Computed values

HSE06 run on an O vacancy with 2 La in place of 2 Hf beside it near the interface of monoclinic HfO2(001) on amorphous SiO2, 0.7 Å into the monoclinic HfO2 from interface 1 (remark: one site in one model; this method missed its lab check) finished: isotropic La-139 hyperfine coupling of the atom with the most spin (charge state -3) = 610.0 MHz
DD-r2SCAN run on zinc-blende Si0.5Ge0.5 [F-43m, No. 216], defect pair of a Si vacancy and a substitutional B impurity at the Ge site (V(Si)–B(Ge)), an ordered alloy, in its lowest form at each charge (remark: the spin is unsure; not checked against measurements) finished: transition level above valence band (0/-1) = 0.38 eV, pressure coefficient of the transition level's height above the valence band (0/-1) = -3 meV/GPa, pressure coefficient of the transition level's depth below the conduction band (0/-1) = -13 meV/GPa
LAK on r2SCAN geometries run on amorphous-phase InGaZnO4, Zn atom (bonded to 5 O; to 4 O without the defect; 2.40 Å from the defect) at interstitial H (charge -1; as a hydroxyl; nearest metals Zn at 2.4 Å, Zn at 2.5 Å, In at 2.6 Å, Zn at 3.0 Å and Ga at 3.4 Å) (remark: such values missed their lab check; a learned potential made the glass; metals trap two of the electrons, and in HSE06 such forms are almost never as stable as charge +1) finished: quadrupole coupling C_Q of ⁶⁷Zn = 23.9 MHz
r2SCAN+rVV10 + transition-state theory with a kT/h prefactor run on C dangling bond with three Si back bonds near the interface of SiO2 on 4H-SiC{0001} polar faces, 0.8 Å into the 4H-SiC from interface 2, the C face, (000-1), of 4H-SiC against SiO2, total charge 0, reaction: C-F + H2O → C-OH + HF (remark: one path at one site in one model; an end point may not be fully relaxed; the reactants have a lower arrangement; not checked against measurements) finished: log10 of the zero-point-corrected forward rate per second (at 125 °C) = -34.2, log10 of the zero-point-corrected forward rate per second (at 400 °C) = -14.7
r2SCAN run on Al0.83Sc0.17N in the rock-salt (B1) structure with O replacing 12.5% of the anions and 4.17% of the cation sites left vacant for charge compensation, stress-free, one quasi-random Al38Sc8N42O6 cell (remark: not checked against measurements) finished: lattice constant a = 4.127 Å
HISS + one-dimensional multiphonon theory with HSE06 coupling run on beta-Si3N4 [P63/m], interstitial Ir, net spin 1 μB at charge 0 and 0 μB at charge -1 (remark: the carrier changes its orbital on the way; such values missed their lab check badly, and real capture can be far faster) finished: direct multiphonon capture cross-section at 300 K (electron capture at charge 0) = 1e-18 cm²
ωB97X-D3(BJ) run on the product complex of the gas-phase abstraction VOCl3 + SiH3 → VOCl2 + SiH3Cl, doublet finished: V-Cl distance (bond that the reaction breaks) = 2.42 Å, V-Cl Mayer bond order (bond that the reaction breaks) = 0.46, Si-Cl distance (bond that the reaction forms) = 2.13 Å, Si-Cl Mayer bond order (bond that the reaction forms) = 0.88
RPBE//r2SCAN+rVV10 run on bare α-MoO3(010), ligand transfer O* + MoF6 → O-MoF5* + F*, which hands F to a top Mo atom (originally bonded to 6 O), 1.29 nm² cell (remark: not checked against measurements; the slab may be too thin) finished: adsorption energy before reaction (negative if bound) = 0.36 eV, reaction energy (from the separated reactants to the product) = 1.56 eV
optB88-vdW on rev-vdW-DF2 geometries run on bare Ta(110), ordered monolayer of the thiol C6H6S (R-SH → RS* + ½ H2, R = phenyl), 4.35 molecules per nm², 2 per cell (remark: this kind of calculation missed its lab check; such changes were mostly too negative; noisy by about 0.05 eV) finished: change in work function on coating = -2.05 eV
r2SCAN+rVV10 run on OH-functionalized amorphous SiO2 at 4.1 OH/nm², etch step (*O)2SiF2 + COF2(g) → (*O)SiF3 + *OCOF (COF2 breaking the Si-O back bond; once the site has reacted with 1 HF), at the Si that starts bonded to F at 1.57, F at 1.58, O at 1.59 and O at 1.61 Å, whose 1.61 Å bond breaks, 1.45 nm² cell (remark: one patch of a glass that a learned potential made; one site of one small amorphous model; the surface is metastable, as it has a lower form) finished: zero-point correction to the activation barrier (from the adsorbed state) = -0.02 eV, zero-point correction to the transition-state energy (relative to the separated reactants) = 0.01 eV, zero-point correction to the adsorption energy before reaction = 0.03 eV, zero-point correction to the reaction energy (from the separated reactants to the product) = 0.04 eV
r2SCAN on HSE06 geometries run on 4H-SiC, B interstitial defect (B(i)), 4H polytype, charge +2, spin 1/2, about C3v symmetry, nucleus: C with 4 Si at 1.87 to 1.89 Å, 2.92 Å from the atom with the most spin, mean of 3 alike finished: net spin on the atom (in its Voronoi cell) = 0.014 electrons
r2SCAN run on amorphous InGaZnO_x (In/Ga/Zn molar ratio 1/2/1), Zn atom (bonded to 5 O; 3.92 Å from the defect) at interstitial H (charge +1; as a hydroxyl; nearest metals Zn at 2.4 Å, Ga at 2.4 Å, In at 2.4 Å, Ga at 2.8 Å and In at 2.8 Å) (remark: such values missed their lab check; a learned potential made the glass) finished: quadrupole coupling C_Q of ⁶⁷Zn = -16.7 MHz, field-gradient asymmetry η = 0.72
PBE0-D3(BJ)//ωB97X-D3(BJ) run on gas-phase dissociative electron attachment e⁻ + Zr(CH2tBu)Cl3 → ZrCl3 + CH2tBu⁻ (remark: not checked against measurements) finished: thermochemical threshold energy at 0 K = 2.87 eV
PBEsol run on MgPt5As (magnesium platinum arsenide) [P4/mmm, No. 123], r2SCAN structure finished: product ρλ of resistivity and mean free path (constant mean free path, along a) = 15.9 ×10⁻¹⁶ Ω m², product ρλ of resistivity and mean free path (constant mean free path, along c) = 16.2 ×10⁻¹⁶ Ω m², product ρλ of resistivity and mean free path (constant mean free path, from the conductivity's mean over directions) = 16.0 ×10⁻¹⁶ Ω m²
rev-vdW-DF2//r2SCAN+rVV10 run on bromine-modified α-Al2O3(0001) (2.9 O/nm² of the bare surface replaced, each by 2 Br), 1.37 nm² cell (remark: a rebuilt layer, which a real surface needn't reach) finished: shift of the vacuum level from the unmodified surface (against the potential deep in the slab) = 2.85 eV
r2SCAN run on amorphous InGaZnO_x (In/Ga/Zn molar ratio 2/1/2), Zn atom (bonded to 4 O; 3.86 Å from the defect) at an O vacancy holding one H (charge +1; as H on metal; the missing O was bonded to 3 In and 1 Ga; nearest metals Ga at 1.8 Å, In at 2.4 Å, In at 2.5 Å, In at 2.5 Å and Ga at 3.6 Å) (remark: not checked against measurements; a learned potential made the glass; without the cell's charged background, about 0.2 eV higher per unit of positive charge; with the core hole its sign may differ) finished: initial-state Zn 1s binding-energy shift (relative to its element's mean in the defect-free film) = 0.39 eV, initial-state Zn 1s binding-energy shift (relative to the same atom without the defect) = 0.06 eV
r2SCAN+rVV10 on rev-vdW-DF2 geometries run on pristine (001) facet of monoclinic-phase WO3, ordered monolayer of the thiol C12H23F3S (R-SH → RS* + H*, R = 12,12,12-trifluorododecyl, H* on a surface anion) (remark: this kind of calculation missed its lab check; at one density or more, protons moved, so the layer isn't quite the equation's product) finished: packing density with the lowest energy per molecule (out of 1.84 and 3.69) = 1.84 molecules/nm²
PBEsol + a wind-force scattering model run on Al [Fm-3m, No. 225], exchange of a solute Ag atom with a neighboring Al vacancy, 2.83 Å jump with fractional vector 0, 0.5, 0.5 (remark: the same calculation in r2SCAN missed its lab check) finished: electron-wind coefficient K, the wind's effective charge times the resistivity (negative if pushed along the electron flow) (current along the jump) = -91 μΩ cm
HSE06 run on ordered GeSe0.75S0.25 [P-1, No. 2], substitutional As impurity at the S site (As(S)), an ordered alloy, with the pure elements as reservoirs (remark: not checked against measurements) finished: formation energy with Fermi level in mid gap = 0.90 eV, most stable charge with Fermi level in mid gap = -1 e, formation energy with Fermi level at valence band top (charge 0) = 1.50 eV, formation energy with Fermi level at valence band top (charge -1) = 1.63 eV
r2SCAN+rVV10 run on lone lithium adatom on suspended monolayer 1H-WS2 with a tungsten monovacancy (remark: not checked against measurements; leaving the opening costs more) finished: barrier to pass through the sheet from its deepest site = 0.75 eV
PBEsol run on P at the Σ7 (321)[-111] symmetric tilt grain boundary in bcc Mo, 1.08 solute atoms per nm² (remark: the same calculation in r2SCAN missed its lab check) finished: segregation energy from its most stable site in bulk Mo (negative if bound) (most stable site) = -1.55 eV
r2SCAN+rVV10//rev-vdW-DF2 run on dissociation of adsorbed Ti(C2H4)I3 into adsorbed TiI3 and C2H4 on the Al-terminated Al3Ti(110) surface (remark: this method puts whole depositions too far uphill; may include the slab's own magnetism) finished: reaction energy (each species adsorbed separately) = 0.27 eV
optB88-vdW//rev-vdW-DF2 run on *NH2NH → *NHNH + *H on Ir(111) predosed with fluorine to 13.6 atoms nm⁻², 1.03 nm² cell (remark: the same calculation in rev-vdW-DF2 missed its lab check on clean surfaces' barriers; the barrier may be too high, as the path starts above the reactants' lowest state) finished: activation barrier from the adsorbed reactant = 1.29 eV, reverse activation barrier from the separately adsorbed products = 0.92 eV, energy of the transition state less that on the clean surface, both relative to the gas = -1.20 eV
HSE06 (partly with r2SCAN force constants) + T-matrix and Boltzmann transport run on cubic BAs, substitutional H impurity at the As site (H(As)), neutral, H relaxed off the site, 1e20 defects/cm³ (remark: the same calculation in r2SCAN missed its lab check; from a small supercell, whose images affect the defect strongly) finished: mean phonon-defect scattering rate from the force-constant change alone (1.5 THz) = 1.6 ns⁻¹, mean phonon-defect scattering rate from the force-constant change alone (2 THz) = 29 ns⁻¹, mean phonon-defect scattering rate from the force-constant change alone (3 THz) = 39 ns⁻¹, mean phonon-defect scattering rate from the force-constant change alone (4 THz) = 120 ns⁻¹, mean phonon-defect scattering rate from the force-constant change alone (6 THz) = 84 ns⁻¹, mean phonon-defect scattering rate from the force-constant change alone (8 THz) = 83 ns⁻¹
PBE0-D3(BJ) run on gaseous SF2 finished: S-F distance (centre to ligand) = 1.592 Å, intrinsic atomic orbital charge on the central S = 0.86 e, Bader charge on the central S = 1.32 e
one-shot HSE06 on r2SCAN+rVV10 orbitals and geometries run on a free-standing (101) film of 8 cation layers cut from polar orthorhombic (Pca21) HfO2, polar axis c, with 3 × (O added as a peroxide) on each face per 36 Å² cell (remark: not checked against measurements; it may have no barrier to the lower form; only metastable; the k-mesh can miss a band edge) finished: electron affinity (from the bulk band edge, polarization's positive face) = 1.15 eV, electron affinity (from the bulk band edge, polarization's negative face) = 4.02 eV
PBEsol on rescaled r2SCAN geometries run on NiSi2 (nickel silicide) [Fm-3m, No. 225], isolated 1.14 nm thick (110) slab, 6 atomic layers (remark: this method missed its lab check on elements' work functions) finished: work function = 4.64 eV
optB88-vdW//rev-vdW-DF2 run on (111) facet of Al3Sc, Al/Sc-terminated, with adsorbed CN, 1.16 nm² cell (remark: not checked against measurements; the surface itself rearranges; may be far too high, as forms that rebuild the surface were set aside) finished: mean formation energy per adsorbate (6.9 per nm², against CH4(g), NH3(g) and H2(g)) = 1.90 eV, mean formation energy per adsorbate (7.7 per nm², against CH4(g), NH3(g) and H2(g)) = 1.95 eV, mean formation energy per adsorbate (8.6 per nm², against CH4(g), NH3(g) and H2(g)) = 2.04 eV
PBEsol ΔSCF on r2SCAN+rVV10 geometries run on hydroxylated (001) surface of anatase TiO2 with 4.7 terminal OH groups per nm², S atom (bonded to H and C, and to Ti of the surface) of intact adsorbed EtSH, coverage 0.78 per nm² (remark: not checked against measurements; the real surface's full reconstruction is left out) finished: core-level S 2p3/2 binding-energy shift (relative to S bonded to H and C in gaseous EtSH) = -0.29 eV
HSE06 on r2SCAN+rVV10 geometries run on isolated slab with 8 metal-atom layers built from bulk ferroelectric Pca21 Hf0.5Zr0.5O2 in the (101) orientation, polar axis c, Hf and Zr in alternate planes, with 1 × (NH2⁻ added on the positive face and H⁺ added on the negative face) per 37 Å² cell (remark: this method missed its lab check; sensitive to the arrangement of H; the k-mesh can miss a band edge) finished: ionisation energy (from the bulk band edge, polarization's positive face) = 7.23 eV, ionisation energy (from the bulk band edge, polarization's negative face) = 6.72 eV
r2SCAN+rVV10 run on Si(100)-(2×1), with one H on each dimer atom, etch step (*Si)2(*SiH)CF + HF(g) → (*Si)(*SiH)CHF + *SiF (HF breaking the C-Si back bond; C in place of the reacting Si atom), 1.18 nm² cell finished: length of the new C-H bond in the product = 1.08 Å, length of the new Si-F bond in the product = 1.63 Å
ωB97M-V//ωB97X-D3(BJ) run on gaseous Te(CF3)Cl, name: chloro(trifluoromethyl)tellurium finished: change in the cation's energy on relaxing from the neutral's geometry = -0.16 eV, change in the anion's energy on relaxing from the neutral's geometry = -1.05 eV